First-principles data

crystal & case & method & remark & result \\
\hline
a-In-Zn-O (cation ratio In:Zn = 5:1) & O atom (bonded to 4 In; 3.35 Å from the defect) (the lower in shift of 2 such) at an O vacancy with one H 3.7 Å away (charge -1; as H on metal; the missing O was bonded to 3 In; the metals nearest to the vacant site are In at 1.9 Å, In at 2.0 Å, In at 2.4 Å, In at 2.7 Å and Zn at 4.0 Å) & DFT (r2SCAN) & not checked against measurements; a learned potential made the glass; the structure isn't a minimum in HSE06; it may ionize in a larger cell; metals trap two of the electrons, and in HSE06 such forms are almost never as stable as charge +1; without the cell's charged background, about 0.2 eV higher per unit of positive charge; with the core hole its sign may differ & initial-state O 1s core-level binding energy shift relative to the O average in the defect-free film 0.22 eV; initial-state contribution to the O 1s binding energy shift, referenced to the same atom with no defect present 0.10 eV \\
amorphous In-Ga-Zn-O (In:Ga:Zn = 2:1:2) & O atom (bonded to 3 In and 1 Zn; 3.17 Å from the defect) at an O vacancy (charge +2; the missing O was bonded to 2 In and 1 Zn; nearest metals In at 2.2 Å, In at 2.3 Å, Zn at 2.5 Å, Zn at 2.9 Å and Ga at 3.5 Å) & DFT (r2SCAN) & not checked against measurements; a learned potential made the glass; without the cell's charged background, about 0.2 eV higher per unit of positive charge; with the core hole its sign may differ & initial-state O 1s core-level binding energy shift relative to the O average in the defect-free film 0.28 eV; initial-state contribution to the O 1s binding energy shift, referenced to the same atom with no defect present 0.38 eV \\
a-In-Zn-O (cation ratio In:Zn = 1:5) & O atom (bonded to 1 In and 3 Zn; 3.87 Å from the defect) at interstitial H (charge +1; as a hydroxyl; nearest metals In at 2.5 Å, Zn at 2.5 Å, Zn at 2.6 Å, Zn at 2.8 Å and Zn at 2.8 Å) & DFT (r2SCAN) & not checked against measurements; a learned potential made the glass; includes a lasting rearrangement of the glass; without the cell's charged background, about 0.2 eV higher per unit of positive charge; with the core hole its sign may differ & initial-state O 1s core-level binding energy shift relative to the O average in the defect-free film 0.09 eV; initial-state contribution to the O 1s binding energy shift, referenced to the same atom with no defect present 0.07 eV \\
non-crystalline In2O3 & O atom (neighbours In at 2.14 Å (which has 6 O), In at 2.16 Å (6 O), In at 2.16 Å (6 O), In at 2.20 Å (6 O)), quenched sample no. 5, free of defects & DFT (r2SCAN) & not checked against measurements; a learned potential made the glass & initial-state O 1s core-level binding energy shift relative to the O average in the defect-free film 0.34 eV \\
a-In-Zn-O (cation ratio In:Zn = 1:3) & O atom (bonded to 2 In and 2 Zn; 3.79 Å from the defect) at an O vacancy holding one H (charge +1; as H on metal; the missing O was bonded to 1 In and 3 Zn; nearest metals Zn at 2.0 Å, Zn at 2.1 Å, In at 2.4 Å, Zn at 2.8 Å and Zn at 3.4 Å) & DFT (r2SCAN) & not checked against measurements; a learned potential made the glass; without the cell's charged background, about 0.2 eV higher per unit of positive charge; with the core hole its sign may differ & initial-state O 1s core-level binding energy shift relative to the O average in the defect-free film -0.57 eV; initial-state contribution to the O 1s binding energy shift, referenced to the same atom with no defect present 0.04 eV \\
amorphous In-Ga-Zn oxide (In:Ga:Zn = 5:1:6) & O atom (bonded to 2 In and 2 Zn; 2.97 Å from the defect) at an O vacancy holding two H (charge +2; as one H on metal and a hydroxyl; the missing O was bonded to 4 Zn; nearest metals Zn at 1.9 Å, Zn at 1.9 Å, Zn at 2.0 Å, Zn at 2.0 Å and Ga at 3.6 Å) & DFT (r2SCAN) & not checked against measurements; a learned potential made the glass; without the cell's charged background, about 0.2 eV higher per unit of positive charge; with the core hole its sign may differ & initial-state O 1s core-level binding energy shift relative to the O average in the defect-free film 0.20 eV; initial-state contribution to the O 1s binding energy shift, referenced to the same atom with no defect present -0.01 eV \\
a-Ga-Zn-O (cation ratio Ga:Zn = 1:2) & O atom (bonded to 1 Ga and 2 Zn; 2.43 Å from the defect) at an O vacancy (charge +2; the missing O was bonded to 1 Ga and 2 Zn; nearest metals Zn at 2.1 Å, Zn at 2.1 Å, Ga at 2.5 Å, Zn at 2.9 Å and Zn at 3.3 Å) & DFT (r2SCAN) & not checked against measurements; a learned potential made the glass; includes a lasting rearrangement of the glass; without the cell's charged background, about 0.2 eV higher per unit of positive charge; with the core hole its sign may differ & initial-state O 1s core-level binding energy shift relative to the O average in the defect-free film -0.10 eV; initial-state contribution to the O 1s binding energy shift, referenced to the same atom with no defect present 0.26 eV \\
amorphous In-Ga-Zn-O (In:Ga:Zn = 1:1:2) & O atom (bonded to 1 In, 1 Ga and 1 Zn; 2.93 Å from the defect) at an O vacancy with one H 2.4 Å away (charge -1; as H on metal; the missing O was bonded to 1 In, 1 Ga and 2 Zn; the metals nearest to the vacant site are Zn at 1.5 Å, Zn at 1.6 Å, In at 2.0 Å, Ga at 3.0 Å and Ga at 3.6 Å) & DFT (r2SCAN) & not checked against measurements; a learned potential made the glass; it may ionize in a larger cell; metals trap two of the electrons, and in HSE06 such forms are almost never as stable as charge +1; includes a lasting rearrangement of the glass; without the cell's charged background, about 0.2 eV higher per unit of positive charge; with the core hole its sign may differ & initial-state O 1s core-level binding energy shift relative to the O average in the defect-free film -0.43 eV; initial-state contribution to the O 1s binding energy shift, referenced to the same atom with no defect present 0.29 eV \\
amorphous InGaZnO4 of low density (5.24 g/cm³) & O atom (bonded to 2 Ga and 1 Zn; 2.91 Å from the defect) at an O vacancy with one H 2.5 Å away (charge -1; as H on metal; the missing O was bonded to 2 In and 2 Zn; the metals nearest to the vacant site are In at 1.7 Å, Zn at 1.8 Å, In at 2.1 Å, Zn at 2.3 Å and Ga at 3.4 Å) & DFT (r2SCAN) & not checked against measurements; a learned potential made the glass; it may ionize in a larger cell; metals trap two of the electrons, and in HSE06 such forms are almost never as stable as charge +1; without the cell's charged background, about 0.2 eV higher per unit of positive charge; with the core hole its sign may differ & initial-state O 1s core-level binding energy shift relative to the O average in the defect-free film -0.85 eV; initial-state contribution to the O 1s binding energy shift, referenced to the same atom with no defect present -0.24 eV \\
amorphous In-Ga-Zn-O (In:Ga:Zn = 3:1:1) & O atom (bonded to 2 In and 2 Ga; 3.83 Å from the defect) at an O vacancy holding two H (charge +2; as one H on metal and a hydroxyl; the missing O was bonded to 2 In and 1 Ga; nearest metals Ga at 1.7 Å, In at 2.3 Å, In at 2.9 Å, In at 3.3 Å and Zn at 3.4 Å) & DFT (r2SCAN) & not checked against measurements; a learned potential made the glass; includes a lasting rearrangement of the glass; without the cell's charged background, about 0.2 eV higher per unit of positive charge; with the core hole its sign may differ & initial-state O 1s core-level binding energy shift relative to the O average in the defect-free film -0.17 eV; initial-state contribution to the O 1s binding energy shift, referenced to the same atom with no defect present 0.19 eV \\
amorphous In-Ga-Zn-O (In:Ga:Zn = 2:3:1) & O atom (bonded to 1 In and 2 Ga; 2.78 Å from the defect) at an O vacancy holding one H (charge +1; as H on metal; the missing O was bonded to 1 In and 2 Ga; nearest metals Ga at 1.8 Å, In at 2.2 Å, Ga at 2.5 Å, Ga at 3.4 Å and Ga at 3.8 Å) & DFT (r2SCAN) & not checked against measurements; a learned potential made the glass; without the cell's charged background, about 0.2 eV higher per unit of positive charge; with the core hole its sign may differ & initial-state O 1s core-level binding energy shift relative to the O average in the defect-free film -0.31 eV; initial-state contribution to the O 1s binding energy shift, referenced to the same atom with no defect present -0.05 eV \\
a-Ga-Zn-O (cation ratio Ga:Zn = 5:1) & O atom (bonded to 3 Ga; 3.42 Å from the defect) at an O vacancy (charge +2; the missing O was bonded to 2 Ga and 1 Zn; nearest metals Ga at 2.0 Å, Ga at 2.1 Å, Zn at 2.5 Å, Ga at 3.6 Å and Zn at 3.7 Å) & DFT (r2SCAN) & not checked against measurements; a learned potential made the glass; without the cell's charged background, about 0.2 eV higher per unit of positive charge; with the core hole its sign may differ & initial-state O 1s core-level binding energy shift relative to the O average in the defect-free film 0.22 eV; initial-state contribution to the O 1s binding energy shift, referenced to the same atom with no defect present 0.33 eV \\
amorphous In-Ga-Zn oxide (In:Ga:Zn = 2:1:3) & O atom (bonded to 2 In and 2 Zn; 2.67 Å from the defect) at an O vacancy holding two H (charge +2; as one H on metal and a hydroxyl; the missing O was bonded to 3 In and 1 Zn; nearest metals In at 2.0 Å, Zn at 2.3 Å, In at 2.4 Å, In at 2.8 Å and Zn at 2.8 Å) & DFT (r2SCAN) & not checked against measurements; a learned potential made the glass; without the cell's charged background, about 0.2 eV higher per unit of positive charge; with the core hole its sign may differ & initial-state O 1s core-level binding energy shift relative to the O average in the defect-free film 0.50 eV; initial-state contribution to the O 1s binding energy shift, referenced to the same atom with no defect present 0.49 eV \\
amorphous Ga2O3 & O atom (bonded to 3 Ga; 3.10 Å from the defect) at an O vacancy with one H 3.0 Å away (charge -1; as H on metal; the missing O was bonded to 3 Ga; the metals nearest to the vacant site are Ga at 1.0 Å, Ga at 1.8 Å, Ga at 2.5 Å, Ga at 3.0 Å and Ga at 3.2 Å) & DFT (r2SCAN) & not checked against measurements; a learned potential made the glass; metals trap two of the electrons; includes a lasting rearrangement of the glass; without the cell's charged background, about 0.2 eV higher per unit of positive charge; with the core hole its sign may differ & initial-state O 1s core-level binding energy shift relative to the O average in the defect-free film 0.23 eV; initial-state contribution to the O 1s binding energy shift, referenced to the same atom with no defect present -0.27 eV \\
amorphous In-Ga oxide (In:Ga = 2:1) & O atom (bonded to 2 In and 2 Ga; 3.05 Å from the defect) at interstitial H (charge -1; as H on metal; nearest metals Ga at 1.8 Å, In at 1.9 Å, Ga at 2.5 Å, Ga at 2.9 Å and Ga at 3.1 Å) & DFT (r2SCAN) & not checked against measurements; a learned potential made the glass; usually not the lowest form at this charge; without the cell's charged background, about 0.2 eV higher per unit of positive charge; with the core hole its sign may differ & initial-state O 1s core-level binding energy shift relative to the O average in the defect-free film 0.23 eV; initial-state contribution to the O 1s binding energy shift, referenced to the same atom with no defect present -0.09 eV \\
a-Ga-Zn-O (cation ratio Ga:Zn = 2:1) & O atom (bonded to 3 Ga; 3.63 Å from the defect) at interstitial H (charge +1; as a hydroxyl; nearest metals Ga at 2.4 Å, Zn at 2.4 Å, Ga at 2.6 Å, Ga at 3.1 Å and Ga at 3.3 Å) & DFT (r2SCAN) & not checked against measurements; a learned potential made the glass; without the cell's charged background, about 0.2 eV higher per unit of positive charge; with the core hole its sign may differ & initial-state O 1s core-level binding energy shift relative to the O average in the defect-free film 0.86 eV; initial-state contribution to the O 1s binding energy shift, referenced to the same atom with no defect present 0.44 eV \\
a-In-Zn-O (cation ratio In:Zn = 2:1) & O atom (neighbours In at 2.00 Å (which has 4 O), In at 2.08 Å (5 O), In at 2.11 Å (5 O)), quenched sample no. 7, free of defects & DFT (r2SCAN) & not checked against measurements; a learned potential made the glass & initial-state O 1s core-level binding energy shift relative to the O average in the defect-free film -0.10 eV \\
amorphous In-Ga-Zn-O (In:Ga:Zn = 1:2:1) & O atom (bonded to 1 In, 1 Ga and 1 Zn; 3.60 Å from the defect) at interstitial H (charge -1; as a hydroxyl; nearest metals In at 2.7 Å, In at 2.9 Å, Ga at 3.1 Å, Ga at 3.2 Å and In at 3.2 Å) & DFT (r2SCAN) & not checked against measurements; a learned potential made the glass; metals trap two of the electrons, and in HSE06 such forms are almost never as stable as charge +1; includes a lasting rearrangement of the glass; without the cell's charged background, about 0.2 eV higher per unit of positive charge; with the core hole its sign may differ & initial-state O 1s core-level binding energy shift relative to the O average in the defect-free film -0.07 eV; initial-state contribution to the O 1s binding energy shift, referenced to the same atom with no defect present -0.07 eV \\
amorphous In-Ga-Zn-O (In:Ga:Zn = 3:2:1) & O atom (bonded to 3 In and 1 Ga; 2.88 Å from the defect) at an O vacancy holding one H (charge +1; as H on metal; the missing O was bonded to 1 In, 1 Ga and 1 Zn; nearest metals Ga at 1.8 Å, In at 2.1 Å, Zn at 2.3 Å, Ga at 3.1 Å and In at 3.7 Å) & DFT (r2SCAN) & not checked against measurements; a learned potential made the glass; without the cell's charged background, about 0.2 eV higher per unit of positive charge; with the core hole its sign may differ & initial-state O 1s core-level binding energy shift relative to the O average in the defect-free film 0.74 eV; initial-state contribution to the O 1s binding energy shift, referenced to the same atom with no defect present 0.20 eV \\
amorphous In-Ga-Zn-O (In:Ga:Zn = 3:1:2) & O atom (neighbours In at 2.06 Å (which has 6 O), Zn at 2.12 Å (5 O), Zn at 2.17 Å (5 O), In at 2.19 Å (4 O); H at 2.17 Å; 2.17 Å from the defect) at an O vacancy with one H 2.3 Å away (charge -1; as H on metal; the missing O was bonded to 3 In and 1 Ga; the metals nearest to the vacant site are Ga at 1.8 Å, In at 2.1 Å, In at 2.3 Å, In at 2.7 Å and Zn at 3.0 Å) & DFT (r2SCAN) & not checked against measurements; a learned potential made the glass; the structure isn't a minimum in HSE06; it may ionize in a larger cell; metals trap two of the electrons, and in HSE06 such forms are almost never as stable as charge +1; without the cell's charged background, about 0.2 eV higher per unit of positive charge; with the core hole its sign may differ & initial-state O 1s core-level binding energy shift relative to the O average in the defect-free film -0.74 eV; initial-state contribution to the O 1s binding energy shift, referenced to the same atom with no defect present -0.96 eV \\
amorphous In-Ga-Zn-O (In:Ga:Zn = 1:4:1) & O atom (bonded to 3 Ga; 3.61 Å from the defect) at an O vacancy holding two H (charge +2; as one H on metal and a hydroxyl; the missing O was bonded to 1 In, 1 Ga and 2 Zn; nearest metals Zn at 1.9 Å, Zn at 2.0 Å, Ga at 2.2 Å, In at 2.4 Å and Ga at 3.5 Å) & DFT (r2SCAN) & not checked against measurements; a learned potential made the glass; the structure isn't a minimum in HSE06; without the cell's charged background, about 0.2 eV higher per unit of positive charge; with the core hole its sign may differ & initial-state O 1s core-level binding energy shift relative to the O average in the defect-free film 0.03 eV; initial-state contribution to the O 1s binding energy shift, referenced to the same atom with no defect present 0.03 eV \\
amorphous In-Ga-Zn-O (In:Ga:Zn = 1:3:2) & O atom (bonded to 1 In and 2 Ga; 3.60 Å from the defect) at an O vacancy with one H 2.2 Å away (charge -1; as H on metal; the missing O was bonded to 3 Ga; the metals nearest to the vacant site are Ga at 1.6 Å, Ga at 1.6 Å, Ga at 2.5 Å, Ga at 3.2 Å and Ga at 3.3 Å) & DFT (r2SCAN) & not checked against measurements; a learned potential made the glass; metals trap two of the electrons, and in HSE06 such forms are almost never as stable as charge +1; without the cell's charged background, about 0.2 eV higher per unit of positive charge; with the core hole its sign may differ & initial-state O 1s core-level binding energy shift relative to the O average in the defect-free film 0.21 eV; initial-state contribution to the O 1s binding energy shift, referenced to the same atom with no defect present 0.17 eV \\
a-In-Ga-O (cation ratio In:Ga = 1:5) & O atom (bonded to 3 Ga; 3.02 Å from the defect) at an O vacancy holding one H (charge -1; as H on metal; the missing O was bonded to 3 Ga; nearest metals Ga at 1.9 Å, Ga at 2.1 Å, Ga at 2.2 Å, Ga at 3.2 Å and Ga at 3.3 Å) & DFT (r2SCAN) & not checked against measurements; a learned potential made the glass; metals trap two of the electrons, and in HSE06 such forms are almost never as stable as charge +1; without the cell's charged background, about 0.2 eV higher per unit of positive charge; with the core hole its sign may differ & initial-state O 1s core-level binding energy shift relative to the O average in the defect-free film -0.25 eV; initial-state contribution to the O 1s binding energy shift, referenced to the same atom with no defect present -0.12 eV \\
amorphous In-Ga-Zn oxide (In:Ga:Zn = 1:3:6) & O atom (bonded to 2 Ga and 1 Zn; 3.03 Å from the defect) at an O vacancy (charge 0; the missing O was bonded to 2 Ga and 2 Zn; nearest metals Ga at 1.5 Å, Zn at 1.6 Å, Zn at 2.3 Å, Ga at 2.7 Å and Ga at 3.5 Å) & DFT (r2SCAN) & not checked against measurements; a learned potential made the glass; with the core hole its sign may differ & initial-state O 1s core-level binding energy shift relative to the O average in the defect-free film 0.08 eV; initial-state contribution to the O 1s binding energy shift, referenced to the same atom with no defect present -0.35 eV \\
a-In-Ga-O (cation ratio In:Ga = 1:2) & O atom (bonded to 2 In and 2 Ga; 3.06 Å from the defect) at an O vacancy (charge +2; the missing O was bonded to 2 Ga; nearest metals Ga at 2.2 Å, Ga at 2.7 Å, Ga at 2.9 Å, In at 3.4 Å and In at 3.5 Å) & DFT (r2SCAN) & not checked against measurements; a learned potential made the glass; without the cell's charged background, about 0.2 eV higher per unit of positive charge; with the core hole its sign may differ & initial-state O 1s core-level binding energy shift relative to the O average in the defect-free film 0.79 eV; initial-state contribution to the O 1s binding energy shift, referenced to the same atom with no defect present 0.15 eV \\
a-In-Ga-O (cation ratio In:Ga = 1:1) & O atom (bonded to 1 In and 2 Ga; to 2 In and 2 Ga without the defect; 3.89 Å from the defect) at an O vacancy (charge +2; the missing O was bonded to 3 Ga; nearest metals Ga at 2.2 Å, Ga at 2.2 Å, Ga at 2.8 Å, Ga at 2.9 Å and Ga at 3.5 Å) & DFT (r2SCAN) & not checked against measurements; a learned potential made the glass; without the cell's charged background, about 0.2 eV higher per unit of positive charge; with the core hole its sign may differ & initial-state O 1s core-level binding energy shift relative to the O average in the defect-free film 0.40 eV; initial-state contribution to the O 1s binding energy shift, referenced to the same atom with no defect present 0.11 eV \\